Computed values

Task: estimate the r2SCANh result for KSb (P21/c) (on the r2SCAN+rVV10 structure).
Answer: calculated least direct gap 1.39 eV
Measurements on it find a band gap of 0.9 eV.